Calculated properties

Task: estimate the r²SCAN result for a (110) slab of β-HgS (12.5 Å film).
Answer: mean distance to the nearest neighbour 2.495 Å, distance between the film's outermost nuclei 10.82 Å and shortest distance between two atoms 2.493 Å

Q: What does PBE+D3(BJ) give for a sheet of TiSnSe4 in P2/m (2 layers)?
A: The mean distance to the nearest neighbour is 2.591 Å, the height between the outermost atoms is 9.202 Å and the mean spacing of the layers is 6.011 Å.

Task: estimate the GGA-PBEsol result for the (010) surface of orthorhombic PtSi in Pnma (7.2 Å film).
Answer: mean distance to the nearest neighbour 2.377 Å, distance between the film's outermost nuclei 5.380 Å and shortest distance between two atoms 2.350 Å

Q: What does GGA-PBEsol give for a (110) slab of tetragonal Zr$_{2}$PdZn in P4/mmm, tetragonal (9.5 Å film)?
A: The mean distance to the nearest neighbour is 2.806 Å, the distance between the film's outermost nuclei is 7.716 Å and the shortest distance between two atoms is 2.764 Å.

Q: What does GGA-PBEsol give for a (11$\bar{2}$0) slab of hexagonal Ba$_{2}$Ag$_{2}$PBi in P$\bar{6}$m2, hexagonal (7.1 Å film)?
A: The mean distance to the nearest neighbour is 2.820 Å, the distance between the film's outermost nuclei is 5.407 Å and the shortest distance between two atoms is 2.480 Å.

Q: What does GGA-PBEsol give for a (110) slab of monoclinic TiMoNi$_{4}$ in C2/m, monoclinic (10.1 Å film)?
A: The mean distance to the nearest neighbour is 2.450 Å, the distance between the film's outermost nuclei is 8.884 Å and the shortest distance between two atoms is 2.374 Å.

Q: What does PBE+D3(BJ) give for an ultrathin sheet of monoclinic In$_{6}$Se$_{5}$S in Cm, monoclinic (2 layers)?
A: The mean distance to the nearest neighbour is 2.621 Å, the height between the outermost atoms is 13.72 Å and the mean spacing of the layers is 8.296 Å.

Q: What does PBE+D3(BJ) give for a sheet of SnSSe in P21/m (1 layer)?
A: The mean distance to the nearest neighbour is 2.627 Å, the height between the outermost atoms is 3.244 Å, the lattice constant a is 3.742 Å and the lattice constant b is 6.465 Å.

Q: What does r²SCAN give for a (110) slab of cubic Li$_{2}$AuGa in F$\bar{4}$3m, cubic (6.5 Å film)?
A: The mean distance to the nearest neighbour is 2.574 Å, the distance between the film's outermost nuclei is 4.673 Å and the shortest distance between two atoms is 2.488 Å.

Q: What does r²SCAN give for a (11$\bar{2}$0) slab of rhombohedral TiNbC$_{2}$ in R$\bar{3}$m, rhombohedral (9.3 Å film)?
A: The mean distance to the nearest neighbour is 2.118 Å, the distance between the film's outermost nuclei is 7.743 Å and the shortest distance between two atoms is 2.036 Å.

Task: estimate the GGA-PBE result for a (11$\bar{2}$0) slab of rhombohedral Al$_{2}$CS in R3m, rhombohedral (3.5 Å film).
Answer: mean distance to the nearest neighbour 2.014 Å, distance between the film's outermost nuclei 2.378 Å and shortest distance between two atoms 1.925 Å

Q: What does PBE+D3(BJ) give for an ultrathin sheet of monoclinic TaSnS$_{2}$Se$_{2}$ in Pm, monoclinic (1 layer)?
A: The mean distance to the nearest neighbour is 2.533 Å, the height between the outermost atoms is 3.147 Å, the lattice constant a is 3.596 Å and the lattice constant b is 6.611 Å.

Task: estimate the GGA-PBEsol result for a (11$\bar{2}$0) slab of rhombohedral Cr$_{2}$Te$_{3}$ in R$\bar{3}$, rhombohedral (13.5 Å film).
Answer: mean distance to the nearest neighbour 2.643 Å, distance between the film's outermost nuclei 12.40 Å and shortest distance between two atoms 2.586 Å

Q: What does PBE+D3(BJ) give for an ultrathin sheet of monoclinic TaMoSe$_{4}$ in C2/m, monoclinic (3 layers)?
A: The mean distance to the nearest neighbour is 2.553 Å, the height between the outermost atoms is 15.98 Å and the mean spacing of the layers is 6.305 Å.

Task: estimate the LDA result for a (11$\bar{2}$0) slab of rhombohedral ordered Hg$_{0.5}$Zn$_{0.5}$Te in R3m, rhombohedral (4.4 Å film).
Answer: mean distance to the nearest neighbour 2.589 Å, distance between the film's outermost nuclei 2.909 Å and shortest distance between two atoms 2.532 Å

Task: estimate the r²SCAN result for a (11$\bar{2}$0) slab of EuGe2-type SrGe$_{2}$ (4.1 Å film).
Answer: mean distance to the nearest neighbour 2.727 Å, distance between the film's outermost nuclei 2.061 Å and shortest distance between two atoms 2.443 Å